First-principles data

Compound; Space group; System; expt.; Functional; Remark; Result
orthorhombic Au2CdSiS4; Pmn2_1; -; -; DFT (PBEsol); doubtful; hole mass (harmonic mean over directions) 0.660 m_e
monoclinic TaNb2C2; C2/m; -; -; DFT (PBEsol); -; calculated band gap 0.0 eV
YRu2AlSi; I4mm; -; -; DFT (PBEsol); doubtful; "resistivity from phonons at 300 K (in the basal plane) 30.06 μΩ cm; resistivity from phonons at 300 K (along c) 105.5 μΩ cm; electron-phonon coupling constant λ 0.160; electrons' mean free path at 300 K 10.54 nm"
trigonal CdHfN2; P3m1; -; -; DFT (PBEsol); -; calculated band gap 1.1 eV
NaClF2; P63/mmc; -; -; G0W0+BSE; -; "binding energy of the lowest direct exciton 3.854 eV; refractive index at 589 nm with excitons 1.491"
rhombohedral Rb2TaNbO6; R3m; -; -; DFT (r2SCAN); -; formation energy -2.8 eV/atom
orthorhombic BaPtAlSn2; Imm2; -; -; DFT (PBEsol); -; formation energy -0.7 eV/atom
monoclinic ZrSnO4; Pc; -; -; DFT (r2SCAN); without LO-TO splitting; highest zone-center phonon 758 cm-1
cubic NaBaHgBi; F-43m; -; -; PET-MAD-S 1.6 (machine-learned potential); -; bulk modulus 23 GPa
LiYAuAl; F-43m; -; -; DFT (PBEsol); -; volume 18 Å³/atom
cubic Ca4Te3O; Pm-3m; -; -; DFT (r2SCAN); doubtful: the cell and its end members may not have kept one structure; energy of mixing from CaO and CaTe in the Fm-3m structure 437.1 meV/atom
tetragonal Mg2Zr2Li; I4/mmm; -; -; HSE12; doubtful: it relaxed to a cell whose proportions differ from the given one's by over 8%; lowest optical phonon at the zone centre (negative if imaginary) 96.08 cm⁻¹
tetragonal Zr8Co3Ni; P422; -; -; hybrid DFT (HSE06); -; volume 18 Å³/atom
zinc-blende CdS; F-43m; +2.4% uniaxial strain along [111]; unstrained CdS (zincblende, F-43m): band gap 2.4 eV (300 K, direct); DFT-LDA; -; calculated band gap 0.9 eV
trigonal YZrSnC; P-3m1; -; -; DFT (r2SCAN); -; formation energy -0.8 eV/atom
orthorhombic Ga3B2Sb5; Imm2; -; -; BLYP; doubtful: it includes the strain energy of another functional's geometry; formation energy 0.2 eV/atom